Computed values

formula; symmetry; case; method; result
orthorhombic CuLa3; Imm2, No. 44; -; DFT (PBEsol); "electronic DOS in a window of about ±0.2 eV centered on the Fermi energy 1.062 states/eV per atom; avg. Fermi velocity vF 2.660 10⁵ m/s; total-energy difference E − E_Cmcm 46.19 meV per atom"
monoclinic Bi2RuO6; C2/m, No. 12; +1.6% biaxial strain in the (100) plane; PBEsol+DMFT; computed energy band gap 0.00 eV
MgPbP2; I-42d; +2.4% uniaxial strain along [001]; HSE06 hybrid DFT; "unit cell dimension a 5.901 Å; c-axis length 12.12 Å; ρ 4.620 g/cc; nearest-neighbor distance averaged over all atoms 2.564 Å; minimum first-shell coordination distance d_min of Pb 2.607 Å; maximum first-shell Pb–neighbour separation r_max 2.607 Å"
Ba2HgAs2; Cmc21; -; HSE06 hybrid DFT; computed energy band gap 0.65 eV